- YbBi2 (space group Cmcm): r2SCAN+rVV10 CIELAB lightness L* 81, CIE a* 3, CIE b* 5, C*ab 6
- NaAgRhCl6 (space group P-31c): DFT-r2SCAN formation enthalpy -0.98 eV per atom
- Ti5MoBi2 (space group I4/mmm): DFT-r2SCAN shortest Ti–Ti distance 2.78 Å, distance between the nearest titanium and molybdenum atoms 2.84 Å, distance between the nearest titanium and bismuth atoms 2.95 Å
- (C8H14N2)Br2 (space group P-1): r2SCAN+rVV10 absolute value of eQV_zz/h at the bromine nucleus 41.9 MHz, highest Br NQR frequency 21.2 MHz
- BaPt4Ge (space group C2/m): DFT-r2SCAN number of electrons in occupied 4p states per Ge atom 2.7, Ge 4p-band center vs. EF (occupied states) -4.31 eV
- Pt6CuSb (space group P4/mmm), 121Sb Mössbauer spectroscopy: DFT-r2SCAN δ(Sb) relative to InSb -0.30 mm/s, Sb quadrupole coupling constant -1.52 mm/s, Vzz at the Sb nucleus 3.47 ×10²¹ V/m², EFG asymmetry parameter η at the Sb site 0.00
- Pd4AuSn (space group C2/m): DFT-r2SCAN average interband contribution to Im(ε) in the 800–2500 nm range 34
- TiRh3In2 (space group P4/mmm): DFT-r2SCAN elastic constant C11 273 GPa, elastic constant C12 114 GPa, elastic constant C13 156 GPa, elastic constant C33 211 GPa, elastic constant C44 81.4 GPa, elastic constant C66 75.1 GPa
- K4Ho3BiTe8 (space group R-3m): r2SCAN+rVV10 (remark: 4f levels left out) calculated band-gap energy 1.97 eV
- SrPd3Rh4O12 (space group Im-3): DFT-r2SCAN d(log moment)/d(log volume) 0.83, bulk modulus (K) 230 GPa
- SrFe2Sn2 (space group Pmmn), 119Sn Mössbauer spectroscopy: DFT-r2SCAN isomer shift (IS) at the Sn site relative to CaSnO3 or SnO2 1.85 mm/s, nuclear quadrupole splitting of Sn -1.29 mm/s, Vzz at the Sn nucleus 15.6 ×10²¹ V/m², EFG asymmetry parameter η at the Sn site 0.04
- NdNi2B2C (space group I4/mmm): DFT-r2SCAN absorption cross section per unit volume of a small sphere in water from 400 to 700 nm 16 μm²/μm³, absorption cross section per unit volume of a small sphere in water from 700 to 1350 nm 8.2 μm²/μm³